{"compound": "amorphous InGaZnO_x (In/Ga/Zn molar ratio 1/1/2)", "system": "O atom (neighbours Ga at 1.85 Å (which has 4 O), Ga at 1.87 Å (4 O), Zn at 1.90 Å (4 O)), defect-free, melt-quenched sample 7, broadened by 1 eV, energy scale aligned to the experimental peak of ZnO", "method": "r2SCAN with half a core hole", "remark": "not checked against measurements; a learned potential made the glass", "peak absorption cross section at the oxygen K edge (1st peak out of 3) [Mb]": 1.30, "absolute height of the 2nd of 3 peaks in the oxygen K-edge absorption spectrum [Mb]": 0.71, "σ_peak (O K-edge XAS, peak 3 of 3) [Mb]": 0.39}
{"compound": "Ir(111) + 1/4 ML O (fcc hollows, 2×2)", "system": "band of the antisymmetric Ir-O stretch of O bonded to two Ir and Ru (one mode per cell) at the reacting site after the step RuCp2 → Ru(C5H5)* + C5H5*, 1.0 nm² surface cell", "method": "rev-vdW-DF2", "remark": "the product may have lower forms", "average length of the stretching bonds [Å]": 2.115}
{"compound": "monoclinic ZrO₂", "space_group": "#14", "system": "point defect Ga_Zr, charge +2, spin 3/2, about C1 symmetry, nucleus: Zr with 7 O at 2.02 to 2.29 Å, 2.29 Å from the atom with the most spin", "method": "HSE06", "remark": "a lower, rearranged state exists; the isotropic part lacks core polarization", "anisotropic component (A∥ − A_iso)/2 of the ⁹¹Zr hyperfine tensor [MHz]": -0.30}
{"compound": "oxalic acid cleavage of the Zr-O bond in Zr(OH)₃-OZr(OH)₃, a cluster model of ZrO₂, in aqueous solution", "system": "explicit solvation by 3 extra H2O, etchant conc. 1 M, alternate mechanism to the lowest found, via initial addition of the new ligand to the metal", "method": "PBE0-D3(BJ)/SMD//B3LYP-D4", "remark": "this method missed its lab check; the vibrations don't confirm a saddle; the metal has fewer neighbors than in many solids, so may react far more easily than its film; the metal may hold too few waters; ωB97M-V's barriers on metals are below measured ones; forms with a further bridge, which can be much lower, were left out", "Gibbs free energy of activation ΔG‡ at 25 °C for the greatest climb from the reactants or any previously reached minimum [kJ mol⁻¹]": 45.4}
{"compound": "the sublimation 1/2 Au2(C10H17N2)2(s) → AuC10H17N2(g) (C10H17N2 has SMILES CC1(C)CC2CC(C)(C)[N-]C2=N1)", "system": "molecular crystal, space group Pbca, 4 formula units per primitive cell", "method": "rev-vdW-DF2", "remark": "this method missed its lab check on differences between like compounds; this functional's sublimation energies depend on the pseudopotentials", "enthalpy of sublimation at 298 K [kJ mol⁻¹]": 342.7}
{"compound": "HBr-covered Cu₂O(111) (7.3 HBr/nm², initially bare)", "system": "1.24 nm² supercell", "method": "r2SCAN+rVV10", "remark": "a rebuilt layer, which a real surface needn't reach; from a provisional projection", "mean ICOHP of the intact back bonds to Cu, O before the modification (surface Cu bonded to 1 Br of the added atoms) [eV]": -1.36, "mean ICOHP of the intact back bonds to Cu, O after the modification (surface Cu bonded to 1 Br of the added atoms) [eV]": -1.19}
{"compound": "w-AlN", "system": "nearest-neighbor B_Al–Y_Al pair, charge -1, spin 1/2, about Cs symmetry, nucleus: N with 1 B at 1.52 Å, 2 Al at 1.86 Å and 1 Y at 2.17 Å, 1.52 Å from the atom with the most spin", "method": "DD-PBE0 on HSE06 geometries", "¹⁴N isotropic hyperfine coupling constant [MHz]": 2.82, "dipolar hyperfine coupling T of ¹⁴N (A∥ = A_iso + 2T) [MHz]": 2.41, "Voronoi spin population of the atom [electrons]": 0.048}
{"compound": "Mn diffusion along the symmetric tilt grain boundary of hcp Ru with boundary plane (10-12) and tilt axis [1-210]", "method": "RPBE", "remark": "the same calculation in r2SCAN missed its lab check; may depend on the cell's width", "activation energy in the easiest direction minus the bulk value [eV]": -1.12, "Ea,gb(min) − Ea,bulk + ΔE_seg [eV]": -1.53}
{"compound": "B3 (zinc blende) AlN containing 18.8 at.% substitutional Mg (cation-site basis) and 6.25% compensating V_N (N-site basis)", "system": "zero external stress, random alloy modelled by one Al₃₉Mg₉N₄₅ SQS", "method": "PBEsol", "remark": "not checked against measurements", "cell length a [Å]": 4.463}
{"compound": "NaCl-type Zn₀.₆₇Mg₀.₃₃O with La on 12.5% of cation sites, compensated by 6.25% cation-site vacancies", "system": "zero external stress, random alloy modelled by one Zn₂₃Mg₁₆La₆O₄₈ SQS", "method": "HSE06 on r2SCAN+rVV10 geometries", "remark": "this method missed its lab check", "theoretical energy band gap (counting any defect levels) [eV]": 3.73}
{"compound": "Pd adatom on freestanding monolayer 1T-ZrSe₂", "method": "HSE06", "remark": "the carrier is lower when delocalised; one charge is never the lowest in HSE06 (negative U); such values missed their lab check", "transition level ε(2+/1+) measured from the VBM [eV]": -0.27, "transition level ε(2+/1+) measured down from the CBM [eV]": 1.47, "ε(+2/+1) vs. vacuum [eV]": -6.44}
{"compound": "a Se vacancy with added F near the interface of h-BN on monolayer WSe2", "system": "1.6 Å into the monolayer WSe2 from interface 1", "method": "HSE06+D3(BJ)", "remark": "one site in one model; includes a wider rearrangement of the stack; not checked against measurements", "passivation reaction energy (exothermic negative), exchanging atoms with F₂ gas molecules, Fermi level at mid-gap of monolayer WSe₂ [eV]": -3.34, "passivation reaction energy (negative if exothermic) from HF, releasing 1/2 H2 (Fermi level at mid-gap of monolayer WSe2) [eV]": -0.44}
{"compound": "the gas-phase protolysis SiH(CH3)3 + CH3CH2OH → Si(CH3)3(OCH2CH3) + H2", "method": "r2SCAN-D4//ωB97X-D3(BJ)", "remark": "the same calculation in ωB97M-V missed its lab check on activation energies", "activation enthalpy at 298 K relative to the separated reactants on the singlet surface [kJ mol⁻¹]": 126.2}
{"compound": "amorphous In-Ga-Zn oxide (In:Ga:Zn = 1:3:6)", "system": "21 Ga atoms, defect-free, quenched sample 7", "method": "r2SCAN with semicore states", "remark": "such values missed their lab check; a learned potential made the glass", "all-site mean magnitude of C_Q (eQV_zz/h) for ⁷¹Ga [MHz]": 15.5, "average magnitude of C_Q(⁷¹Ga) for the 20 Ga atoms bonded to 4 O [MHz]": 15.8}
{"compound": "zinc-blende ZnSe", "space_group": "F-43m", "system": "interstitial O", "method": "HSE06", "remark": "a lower state may be missing; this method missed its lab check", "highest stable charge state [e]": 1}
{"compound": "α-Al₂O₃(0001) (initially bare) at a coverage of 7.3 HF/nm²", "system": "1.37 nm² supercell", "method": "r2SCAN+rVV10", "remark": "a rebuilt layer, which a real surface needn't reach", "back-bond scission count per cell": 12}
{"compound": "reaction 4 TiCpCl3(g) + 2 SiH4(g) → TiSi2(s) + 3 TiCl4(g) + 26/3 C2H2(g) + 8/3 CH4(g)", "method": "CCSD(T) with measured sublimation enthalpies and rev-vdW-DF2's formation energy of the solid", "ΔH(298 K) of reaction [eV]": 16.41}
{"compound": "aqueous [Co(C₃H₂O₄)₂(H₂O)₂]⁻ ion", "system": "octahedral, singlet, ligand bound by 4 carboxyl O; ligand, in any protonation state: malonate", "method": "ωB97M-V/SMD//B3LYP-D4 with no outer waters", "min. Wiberg BO for Co–O(carboxyl)": 0.38, "highest Co–O(carboxyl) Wiberg bond order": 0.45, "Wiberg bond index (WBI) of the Co–water bond": 0.27}
{"compound": "InP", "space_group": "F-43m", "system": "recoiling P atom, bonded to 4 In, 144-atom cell at 0 K, kicked along [0.17 -1 0.01], 48° from pointing at a bonded neighbour, on a line that passes 1.7 Å from the In atom 4.6 Å ahead, one trajectory after a recoil of 15.7 eV", "method": "PBEsol on r2SCAN geometries", "remark": "not checked against measurements", "maximum potential energy along the trajectory relative to the perfect crystal [eV]": 11.22}
{"compound": "TaAl3", "space_group": "I4/mmm", "system": "D022 structure, under a constant hydrostatic pressure of 8 GPa, in tension along [100], other stresses relaxed, stress and strain counted from the hydrostatic state", "method": "r2SCAN", "remark": "past the first instability in r2SCAN", "shortest Ta–Al bond length at peak stress among bonds present in the unstrained crystal [Å]": 2.73, "length of the longest original Ta–Al bond at the stress maximum [Å]": 3.01, "minimum Al–Al distance at maximum stress among atoms that are neighbors in the unstrained crystal [Å]": 2.74, "length of the longest original Al–Al bond at the stress maximum [Å]": 3.00}
{"compound": "reactant complex for gas-phase abstraction from IrH(PF₃)₄ by NH₂ to give Ir(PF₃)₄ and NH₃", "system": "spin-1/2 state", "method": "PBE0-D3(BJ)//ωB97X-D3(BJ)", "remark": "not checked against measurements; strong spin-orbit coupling is left out", "298 K enthalpy referenced to the isolated reactants [kJ mol⁻¹]": -5.2}
{"compound": "a bilayer of SnSSe (Se-Sn-S from the bottom) on SnS2 sliding from AbC AcB to AbC BaC stacking", "system": "sites lettered from the bottom, anions in capitals, strained to a common lattice", "method": "rev-vdW-DF2", "remark": "not checked against measurements; sensitive to the choice of valence shells", "binding energy between the layers in the AbC AcB stacking [meV/Å²]": 17.65, "interlayer sliding barrier, starting from the AbC AcB stacking [meV per unit cell]": 21.39, "area-normalized sliding barrier from AbC AcB stacking [meV/Å²]": 1.790, "interlayer sliding barrier, starting from the AbC BaC stacking [meV per unit cell]": 18.04, "maximum lateral shear stress between the layers, starting from AbC AcB stacking [MPa]": 425}
{"compound": "formation of cyclo[C(CF₃)CHC(CF₃)OSiO]* and H* from cyclo[C(CF₃)CHC(CF₃)OSiHO]* on the Cu(111) facet", "method": "harmonic transition-state theory on optB88-vdW//rev-vdW-DF2", "remark": "the same calculation in rev-vdW-DF2 missed its lab check on barriers", "log10(k1/s⁻¹), forward step, T = 200 °C": 7.9, "log10(k1/s⁻¹), forward step, T = 300 °C": 8.9, "log10(k1/s⁻¹), forward step, T = 400 °C": 9.7, "log10 kb (s⁻¹ per site, unit coverages) at 300 °C": 11.2}
{"compound": "polar tetragonal (P4mm) PbZr₀.₅Ti₀.₅O₃(001) slab between the (001) faces of two short-circuited palladium electrodes", "system": "17 cation planes thick, ending in (Zr,Ti)O2, ordered alloy, fcc Pd strained to fit the film, abrupt single-domain model, planes counted from the interface that the polarization points away from", "method": "r2SCAN+rVV10", "remark": "not checked against measurements", "local cation–anion polar displacement normal to the interface at cation plane 13 [Å]": 0.32, "local cation–anion polar displacement normal to the interface at cation plane 14 [Å]": 0.42, "local cation–anion polar displacement normal to the interface at cation plane 15 [Å]": 0.33, "local cation–anion polar displacement normal to the interface at cation plane 16 [Å]": 0.37, "local cation–anion polar displacement normal to the interface at cation plane 17 [Å]": 0.36}
{"compound": "the reaction SiH3N(CH3)2* → N(CH3)2* + SiH3* on Si-terminated NbSi2(10-12) precovered with 16.3 F per nm²", "system": "1.53 nm² cell", "method": "harmonic transition-state theory on optB88-vdW//rev-vdW-DF2", "remark": "the same calculation in rev-vdW-DF2 missed its lab check on clean surfaces' barriers; the surface itself rearranges; it may split as it lands; the layer has a lower arrangement that the search missed; a structure isn't fully relaxed; the layer rearranges into a higher form than its reference, and a lower one may exist; may include a further rebuilding of the surface; the barrier may be too low, as DFT didn't follow the whole path; may be too fast, as any rise to the separated fragments isn't counted", "log10(k1/s⁻¹), forward step, T = 200 °C": -12.3, "log10(k1/s⁻¹), forward step, T = 300 °C": -8.1, "log10(k1/s⁻¹), forward step, T = 400 °C": -5.0}
{"compound": "h-BN", "space_group": "#194", "system": "nearest-neighbor Al_B–Be_B pair, at the measured lattice, charge +1, spin 1, about C1 symmetry, nucleus: N with 2 B at 1.42 Å and 1 Be at 1.55 Å, 2.54 Å from the atom with the most spin", "method": "r2SCAN on HSE06 geometries", "remark": "in a test radical the isotropic part was over 25% off the all-electron value", "¹⁴N isotropic hyperfine coupling constant [MHz]": 7.61, "dipolar hyperfine coupling T of ¹⁴N (A∥ = A_iso + 2T) [MHz]": 3.88}
{"compound": "Mg-doped BAs (F-43m, 5.7×10²⁰ cm⁻³, 1.56% of B sites substituted)", "system": "r2SCAN cell size and shape kept as before doping, periodically spaced neutral dopants, local point group -43m", "method": "r2SCAN", "remark": "not checked against measurements", "average bond length around Mg [Å]": 2.343, "Mg off-center displacement [Å]": 0.00, "average first-shell distance around the replaced atom in the undoped lattice [Å]": 2.072}
{"compound": "reaction Al(C2H5)(hfac)* → Al(C2H5)* + hfac* on Al/Cu-terminated θ-CuAl2(101)", "system": "hfac: hexafluoroacetylacetonate", "method": "RPBE//rev-vdW-DF2", "remark": "the surface itself rearranges", "activation energy (Ea) relative to the adsorbed reactant state [eV]": 1.24}
{"compound": "wurtzite ZnO", "space_group": "P63mc", "system": "Cr on Zn's site, charge +1, spin 3/2, about Cs symmetry, nucleus: O with 1 Cr at 1.89 Å and 3 Zn at 2.04 Å, 1.89 Å from the atom with the most spin", "method": "DD-PBE0 on HSE06 geometries", "isotropic hyperfine parameter a for ¹⁷O [MHz]": 2.12, "¹⁷O anisotropic hfi parameter (A∥ − a)/2 [MHz]": 2.97, "nuclear quadrupole coupling constant of ¹⁷O [MHz]": -1.54, "Voronoi spin population of the atom [electrons]": 0.032}
{"compound": "HfO2", "space_group": "Pca21", "system": "C on O's site next to Ta on Hf's site, charge 0, spin 1/2, on the O site with 3 Hf at a mean 2.10 Å, about C1 symmetry, nucleus: Ta with 1 C at 1.96 Å and 6 O at 2.04 to 2.25 Å, part of the defect, 1.96 Å from the atom with the most spin", "method": "HSE06", "remark": "transition-metal guests' couplings missed their lab check; this charge is never the stable one; the electron may be partly the host's own; the orbital term is left out, and may be large; the isotropic part lacks core polarization; in a test radical the isotropic part was over 25% off the all-electron value", "¹⁸¹Ta anisotropic hyperfine parameter b (A∥ = a + 2b) [MHz]": -12.3}
{"compound": "TiN", "space_group": "#225", "system": "ordered alloy with tantalum at a site fraction x = 1/8 on the titanium sublattice, neutral Ti7TaN8 cell of symmetry Fm-3m, in tension along [100], other stresses relaxed", "method": "r2SCAN", "stored elastic energy at 15% elongation [meV per atom]": 216.4, "stored elastic energy at 17.5% elongation [meV per atom]": 263.7}
{"compound": "solid Mn(C5H5)(C3F4)(CO)2 (C3F4 has SMILES FC(F)=C=C(F)F)", "system": "molecular crystal, space group P-1, 2 formula units per primitive cell", "method": "r2SCAN-D4//rev-vdW-DF2", "remark": "the same calculation in rev-vdW-DF2 missed its lab check on differences between like compounds", "sublimation energy at 0 K without ZPE [kJ mol⁻¹]": 91.6, "enthalpy of sublimation at 298 K [kJ mol⁻¹]": 86.2, "D4 vdW part of the vibrationless sublimation energy [kJ mol⁻¹]": 48.5}